With HSE06, we obtain for interstitial hydrogen in amorphous indium tin zinc oxide (In:Sn:Zn = 3:1:2) (remark: a learned potential made the glass; not checked against measurements) a standard deviation over sites of the lowest single-hop barrier (charge +1, the proton moves to another O) of 0.21 eV.
With HISS, we obtain for interstitial O in amorphous In-Ga-Zn oxide (In:Ga:Zn = 3:2:1) (remark: a learned potential made the glass; not checked against measurements; it may sooner change its charge at some sites; a lower hop is often missed) a standard deviation over sites of the lowest single-hop barrier (charge -2, the spare oxide ion moves on) of 0.23 eV.